According to PET-OMAD-S (machine-learned potential), hexagonal ZnPd2Zr (P63/mmc) has a bulk modulus B of 143 GPa.

At the HSE06 level, rhombohedral BiZn2S (R-3m) shows a bulk modulus B of 63 GPa.